First-principles data

Ti₂SrBaO₆ (space group Fm3̄m), (111) in-plane biaxial strain of +1.5%
functional: rigid-ion Morse (force field)
volume: 13 Å³ per atom

CuAl (space group P6̄m2), +2% [11̄00] uniaxial strain
functional: PET-MAD-S 1.6 (machine-learned potential)
energy relative to the unstrained cell: 2.013 meV/atom
uniaxial stress, positive in tension: 2.471 GPa

SbBN2 (space group Pmmn), at 4.5 GPa
functional: rev-vdW-DF2
density of states within about 0.2 eV of the Fermi level: 0.283 states/eV per atom

CaMgCl4 (space group C2/m), +1% uniaxial strain along [010]
functional: PBE+D3(BJ)
longest distance from Cl to its first shell of neighbours: 2.734 Å
mean transverse strain: -0.282 %

MoWS₂Se₂ (space group Pm), (001) in-plane biaxial strain of -3%
functional: GFN1-xTB (tight binding)
remark: doubtful: it relaxed to a cell whose proportions differ from the given one's by over 8%
volume: 17 Å³ per atom

AlGaAs₂ (space group P4̄m2)
functional: PBEsol
remark: doubtful
mean electronic relative permittivity: 11.78
long-wavelength refractive index (mean over directions): 3.433

MnCuSb (space group I4̄m2), +1% [110] uniaxial strain
functional: PBE
magnetic moment: 0.0 μB per atom

chalcopyrite MgSiP2 (space group I-42d)
functional: revTPSS
remark: doubtful: it includes the strain energy of another functional's geometry
formation energy: -0.5 eV per atom